First-principles data

HOSeY in P21/m, No. 11, (100) face, 20.6 Å thin film by DFT (PBEsol) → surface energy 0.52 J/m2
Cu2Ge4NbV in P4mm, No. 99, neutral vacancy on the copper sublattice (v_Cu), 32 atoms per supercell, pure elements as reference by HSE06 hybrid DFT (remark: doubtful: it includes the strain energy of another functional's geometry) → formation energy 0.85 eV
GaZr2 in P63/mmc, No. 194, (10-10) face, 12.5 Å thin film by r2SCAN meta-GGA → work function 3.71 eV
SbSe2 in R-3m, No. 166 by r2SCAN-L → density of states within about 0.2 eV of the Fermi level 0.656 states/eV per atom
Mo3Te4 in R-3, Ta substituting for Mo, 1 in 12 by HSE06 hybrid DFT → computed gap between filled and empty levels 0.000 eV
Ir5RhAl6 in Cmmm, neutral N interstitial, 36-atom cell by r2SCAN+SOC → density of states within about 0.4 eV of the Fermi level 0.242 states/eV per atom
SnPtO4, neutral O vacancy (next to 2 Pt and 1 Sn) in a sheet, 36-atom cell by r2SCAN meta-GGA (remark: doubtful) → electron affinity 5.90 eV
MgCdZnTe3, (010) film, about 9 Å thick (on the ordered crystal's own axes), with S for the outermost Te by vdW-DF-C09 → ionization energy 5.47 eV